Calculated properties

Task: estimate the PBEsol+U+SOC result for Na₂ScTiO₄ in P2/m, monoclinic.
Answer: largest spin moment on one atom 0.905 μB and largest orbital moment on one atom, in size 0.038 μB

Task: estimate the EAM (force field) result for Co₂NiCu₂ in C2/m, monoclinic (-2% uniaxial strain along [010]).
Answer: energy relative to the unstrained cell 2.964 meV/atom and uniaxial stress, positive in tension -4.354 GPa